Computed values

Calculations on ScCuAgAl3 (P63/mmc) with OFR2 yield a density of states within about 0.4 eV of the Fermi level of 0.310 states/eV per atom.
With MACE-MPA-0 (machine-learned potential), we obtain for NbPt2 (I4/mmm) a shear modulus (Hill average) of 47.08 GPa, a Young's modulus (Hill average) of 132.7 GPa, an elastic constant C11 of 269.6 GPa, an elastic constant C12 of 268.9 GPa, an elastic constant C13 of 167.2 GPa and an elastic constant C33 of 464.9 GPa.
Calculations on a neutral Se-on-Pd antisite in a sheet of Pd2Se3 (20-atom cell) with LDA yield an electron affinity of 4.77 eV.
With HSE06, we obtain for a neutral silver vacancy defect (Vac_{Ag}) in Mg2LaAg (F-43m) (64-atom cell, from the pure elements) (remark: doubtful: it includes the strain energy of another functional's geometry) a formation energy of 1.42 eV.
With SevenNet-l3i5 (machine-learned potential), we obtain for a silver substitutional on gold (Ag_{Au}) (site 4 of 4) in Ca3Au8Si3 (P-1) (1 in 16) a substitution energy of 0.28 eV.
Calculations on the (10-10) surface of Y4AuCu2Zn (R-3m) (5.7 Å film) with r2SCAN yield a surface energy of 1.21 J/m2.
Calculations on Pb2Ta2O7 (C2/m) with PBEsol yield a mean electron effective mass of 1.01 m_e.
With HSE06, we obtain for the (11-20) surface plane of CaYS2 (P63/mmc) (7.7 Å film) a computed band gap of 0.00 eV.